First-principles data

## reaction NH3* + F* → NH2* + HF* on Ru(0001) precovered with 5.9 N per nm², slab cell with a surface area of 1.02 nm²
optB88-vdW//rev-vdW-DF2 results
remark: not checked against measurements
reaction energy at infinite separation of the adsorbed species: 0.79 eV

## the reaction CH2CCH* → CH2C* + CH* on Si/Ti-terminated C54-TiSi2(131) (axes a < b < c)
optB88-vdW//rev-vdW-DF2 results
remark: not checked against measurements
reaction energy at infinite separation of the adsorbed species: -0.06 eV

## reaction Al(Me-amd)(CH3)* → Al(CH3)* + Me-amd* on Rh(111), Me-amd: N,N'-dimethylacetamidinate
r2SCAN+rVV10//rev-vdW-DF2 results
remark: this method puts whole depositions too far uphill; the slab's lower magnetic state isn't used
reaction energy at infinite separation of the adsorbed species: 0.38 eV

## disordered RuO2 adlayer on Ru(0001) with surface OH coverage of 3.8 per nm² (model of native RuOx on Ru), reaction SiMe2(NMe2)2 → SiC6H18N2(H)* (in which the surface's O-H bond parts, with what it took from the surface in brackets; SiMe2(NMe2)2 = bis(dimethylamino)dimethylsilane), in-plane cell area 1.57 nm²
RPBE//r2SCAN+rVV10 results
remark: not checked against measurements; its electronic state is in doubt; one patch of a glass that a learned potential made
ΔE_rxn (separated reactants → adsorbed products): 0.28 eV

## a-Si3N4 with 4.3 NH2/nm² and 4.3 NH/nm², reaction [C2H3O2]* + Mo(PhEt)2 → [C2H3O2]Mo(PhEt)* + PhEt (Mo(PhEt)2 = bis(ethylbenzene)molybdenum) at a full inhibitor layer of acetic acid (bound by AcOH + NH2* → C2H3O2* + NH3; 4.3 per nm²), less one molecule per cell,, in-plane cell area 1.16 nm²
r2SCAN+rVV10 results
remark: not checked against measurements; its edge-sharing tetrahedra may be unusually reactive; one patch of a glass that a learned potential made; the slab has a lower form
reaction energy including product desorption, relative to the separated reactants: 0.34 eV

## bond scission in MoCl2* yielding MoCl* + Cl* on hexagonal MoSi2(10-11) terminated by Si atoms
r2SCAN+rVV10//rev-vdW-DF2 results
remark: this method puts whole depositions too far uphill; a bond is so stretched that an adsorbate may be little more than its pieces
reaction energy at infinite separation of the adsorbed species: -0.36 eV

## reaction Sc(acac)* → Sc(CH3C(O)CHC(CH2)O)* + H* on Al/Sc-terminated Al3Sc(111), acac: acetylacetonate
r2SCAN+rVV10//rev-vdW-DF2 results
remark: this method puts whole depositions too far uphill
reaction energy at infinite separation of the adsorbed species: -0.03 eV

## the reaction C2H5* → CH3* + CH2* on Al/Rh-terminated RhAl(110)
r2SCAN+rVV10//rev-vdW-DF2 results
remark: not checked against measurements
reaction energy at infinite separation of the adsorbed species: 0.39 eV

## Ti(NH2)* → Ti(NH)* + H* on N/Ti-terminated TiN(100)
rev-vdW-DF2 results
remark: this method puts whole depositions too far uphill
reaction energy at infinite separation of the adsorbed species: 0.52 eV

## the reaction Ni(Me-amd)* → Ni* + Me-amd* on Al/Ni-terminated NiAl(110) precovered with 5.3 Al(CH3) per nm², 0.94 nm² cell, Me-amd: N,N'-dimethylacetamidinate
optB88-vdW//rev-vdW-DF2 results
remark: this method puts whole depositions too far uphill; an adsorbed state may be short-lived
reaction energy at infinite separation of the adsorbed species: -0.60 eV

## reaction Cu(dmap)2* → Cu(dmap)* + dmap* on Al-terminated θ-CuAl2(001), dmap: 1-dimethylamino-2-propoxide
optB88-vdW//rev-vdW-DF2 results
remark: this method puts whole depositions too far uphill
reaction energy at infinite separation of the adsorbed species: -1.12 eV

## elementary step CH2CH(C)O* + * → CH2CHO* + C* on Mo(321)
r2SCAN+rVV10//rev-vdW-DF2 results
remark: not checked against measurements
reaction energy at infinite separation of the adsorbed species: -0.13 eV